Within PBEsol ΔSCF on r²SCAN+rVV10 geometries, a C atom (bonded to H, C and N; one of 2 alike) of intact adsorbed 1,3-dimethylimidazol-2-ylidene on hydroxylated monoclinic HfO$_2$($\bar{1}$11) surface (2.3 terminal OH/nm², 2.3 bridging OH/nm²) (coverage 0.76 per nm²) (remark: not checked against measurements) is found to have a core-level C 1s binding-energy shift (relative to C bonded to H, C and N in gaseous IMe) of 0.34 eV.

The C$_{i}$–Ga$_{Si}$ pair in Si (charge -1, Cs symmetry) was studied in r2SCAN meta-GGA, where its average C–Si bond length (3 bonds of the defect C, 64-site supercell, single k-point) equals 1.784 Å and its net μ$_{spin}$ equals 0 μ_B.

Within r²SCAN+rVV10//rev-vdW-DF2, the reaction NH3* + Cl* → NH2* + HCl* on Mo/Si-terminated tetragonal MoSi2(110) (remark: not checked against measurements) is found to have a ΔE of reaction with adsorbates at infinite separation of 1.28 eV.

Within LAK, LiB (P63/mmc) (remark: not checked against measurements; the lattice has imaginary phonons at 295 K in one or more functionals) is found to have a total Fermi surface area, summed over both spins of 17.4 Å⁻², a Fermi velocity averaged over the Fermi surface of 8.72 ×10⁵ m/s and an electronic density of states at the Fermi energy, N(E$_F$) of 0.173 states/(eV atom).

the gas-phase reaction Y(nacnac)3 → Y(nacnac)2 + nacnac (nacnac: N,N'-dimethyl-2,4-pentanediiminato) was studied in ωB97M(2)//PBE0-D3(BJ) (remark: not checked against measurements; the functionals disagree widely), where its bond strength as the dissociation enthalpy at T = 298 K equals 485.1 kJ mol⁻¹.

Within r²SCAN with HSE06 band edges, a Be$_{Ti}$ center in rutile TiO$_2$ (No. 136) (remark: the host's gap is unsure; the carriers probably lie mostly on the host's atoms) is found to have a (2−/2+) transition level above the valence band of 0.85 eV and a (2−/2+) transition level below the conduction band of 2.53 eV.

gaseous Nb(OEt)5⁻ (doublet, anion of: pentaethoxoniobium) was studied in ωB97X-D3(BJ), where its Hirshfeld charge of the niobium atom equals 0.83 e, its least positive Hirshfeld charge on one ethoxo ligand equals -0.41 e, its most positive Hirshfeld charge on one ethoxo ligand equals -0.32 e, its Hirshfeld spin density on Nb equals 0.80, its lowest Hirshfeld spin population on one ethoxo ligand equals 0.01 and its highest Hirshfeld spin population on one ethoxo ligand equals 0.06.

Within rev-vdW-DF2, the reaction CH2CCH* → CH2C* + CH* on Si/Ti-terminated C54-TiSi2(131) (axes a < b < c) (remark: not checked against measurements) is found to have a ΔE of reaction with adsorbates at infinite separation of 0.05 eV.

Within HISS, Si on Ga's site near the interface of amorphous Al2O3 on amorphous InGaZnO4 (2.1 Å into the amorphous InGaZnO4 from interface 1) (remark: one site in one model; shallow levels aren't counted) is found to have a stable charge state across the a-InGaZnO$_4$ band gap of 1 e.

Within optB88-vdW//rev-vdW-DF2, the reaction CH3CH2NHCH3* → CH3NHCH2CH2* + H* on Ni(111) (remark: the same calculation in rev-vdW-DF2 missed its lab check) is found to have an activation energy (E$_a$) relative to the adsorbed reactant state of 0.83 eV and a transition-state energy referenced to the vapor-phase reactant of -0.46 eV.

Within PBEsol (partly with r²SCAN force constants) + T-matrix and Boltzmann transport, Cr on Zn's site in ZnInGaO4 (R3m) (ordered model, charge +2, 2 unpaired electrons, no free-carrier scattering, 1e20 defects/cm³, averaged over directions) (remark: the same calculation in r2SCAN missed its lab check on dopants that give free carriers; the defect's scattering is probably a little low; leaves out scattering by the defect's spin or reorientation; the real, disordered material conducts heat much less well; probably a little high, from the phonon mesh) is found to have a phonon thermal conductivity degradation (T = 300 K) of 15 % and an increase in inverse thermal conductivity at 300 K of 7.5 m K/kW.

Within PBEsol + transition-state theory with r²SCAN vibrations, Si2 V1 (No. 180) (0.2 at.% excess Si) (remark: the same calculation in r2SCAN missed its lab check on diffusion in compounds; leaves out a mechanism that could be faster; a lower path may exist) is found to have an E$_a$(V, ∥ c, 300 °C) for net transport, non-tracer of 4.48 eV, a log10 of the mass-transport (non-tracer) diffusion coefficient of V along the c axis in cm²/s at 100 °C of -64.1, a log10 of the mass-transport (non-tracer) diffusion coefficient of V along the c axis in cm²/s at 300 °C of -42.8 and a log10 of the mass-transport (non-tracer) diffusion coefficient of V along the c axis in cm²/s at 400 °C of -37.0.

Within r²SCAN+rVV10, a neutral B atom on Si's site in H-passivated 4H-SiC(000$\bar{1}$) (0.98 nm² cell) is found to have a Bader charge of the B atom (in the second atomic layer) of 1.83 e, a Bader charge of the B atom (in the fourth atomic layer) of 1.75 e and a Bader charge of the B atom (in the sixth atomic layer) of 1.73 e.

Within DD-PBE0, a-Ga-Zn-O (Ga:Zn = 1:2) containing an H_i defect (156-atom sample no. 7, Fermi level at the conduction band minimum, against ½H2) (remark: a learned potential made the glass; not checked against measurements; includes a lasting rearrangement of the glass) is found to have a most-stable-site formation energy (charge -1, OH plus two adjacent trapped electrons) of -0.41 eV.

Within r2SCAN meta-GGA, interstitial Cl in B-Nb2O5 (C2/c) is found to have a d$_{min}$(Cl–O), q = +5 of 1.51 Å, a d$_{min}$(Cl–O), q = +1 of 1.76 Å and a d$_{min}$(Cl–Nb), q = -1 of 2.46 Å.

Within HSE06 hybrid DFT, a Cu$_{i}$ center in 3C-SiC (No. 216) (charge +1) is found to have an onsite force constant Φ$_{ii}$ of the copper atom along any direction of 15.7 eV/Å².

An O atom (bonded to 3 Ga; 3.66 Å from the defect) at interstitial H (charge -1; as a hydroxyl; nearest metals Ga at 2.4 Å, Ga at 2.5 Å, Ga at 2.5 Å, Ga at 2.6 Å and Ga at 2.7 Å) in amorphous Ga2O3 was studied in HSE06 on r²SCAN geometries (remark: such values missed their lab check; a learned potential made the glass; metals trap two of the electrons, and in HSE06 such forms are almost never as stable as charge +1; includes a lasting rearrangement of the glass), where its ¹⁷O quadrupolar coupling constant C_Q equals 6.29 MHz.

A P$_{Si}$ center in Hf1 O4 Si1 (No. 141) (charge 0, spin 1/2, about C2 symmetry, nucleus: P with 4 O at 1.60 to 1.68 Å, part of the defect and with the most spin) was studied in r²SCAN on HSE06 geometries (remark: this charge is never the stable one), where its net unpaired spin inside the atomic Voronoi polyhedron equals 0.478 electrons.

Within r²SCAN + harmonic transition-state theory, V_O near the a-Al$_2$O$_3$/a-InGa$_3$Zn$_2$O$_8$ interface (0.8 Å into the amorphous InGa3Zn2O8 from interface 2, total charge +1, reaction: H in the O vacancy → the vacancy + H on a nearby anion) (remark: one path at one site in one model; only H's modes are counted; no tunnelling; not checked against measurements) is found to have a KIE (k$_H$/k$_D$) of the forward reaction at 125 °C of 1.7, a KIE (k$_H$/k$_D$) of the forward reaction at 400 °C of 1.5, a ratio of reverse rate constants for H and D, k$_r$(H)/k$_r$(D), at 125 °C of 4.6 and a ratio of reverse rate constants for H and D, k$_r$(H)/k$_r$(D), at 400 °C of 2.6.

gaseous B(CH2tBu)Cl2 (name: dichloro(neopentyl)borane) was studied in B2GP-PLYP-D3(BJ)//ωB97X-D3(BJ) (remark: not checked against measurements), where its AEA equals 0.11 eV and its VDE of the anion equals 1.16 eV.

A Sb$_{Si}$ center in β-Si$_3$N$_4$ (charge 0, spin 1/2, about Cs symmetry, nucleus: Si with 4 N at 1.71 to 1.74 Å, 5.89 Å from the atom with the most spin, mean of 2 alike) was studied in r²SCAN on HSE06 geometries (remark: this charge is never the stable one), where its net unpaired spin inside the atomic Voronoi polyhedron equals 0.003 electrons.

Within PBEsol ΔSCF on r²SCAN+rVV10 geometries, an I atom (bonded to Ti, and to Al of the surface; one of 2 alike) of intact adsorbed TiI4 on clean NiAl(110) surface (coverage 1.08 per nm²) (remark: its lab check passed, but had no case like this; at best metastable, as a reacted form is lower) is found to have a binding energy of the I 3d5/2 photoemission line (zero at the Fermi level, calibrated using one measured line) of 619.47 eV.

Within PBE0-D3(BJ)//ωB97X-D3(BJ), the SnHF⁻ + F dissociation channel of electron attachment to an isolated SnHF$_2$ molecule (remark: not checked against measurements) is found to have a 0 K thermochemical threshold energy of 2.27 eV.

Within LAK, Y on Hf's site in a stack of amorphous HfO2 between Ru(0001) electrodes (2.7 Å from the electrode's outer plane at interface 1, at a site bonded to 5 O + 3 Ru, 10.5×10¹³ per cm²) (remark: one site in one model; only its sign was checked against measurements) is found to have a ΔSBH for electrons (positive = increase in effective work function) of 0.25 eV.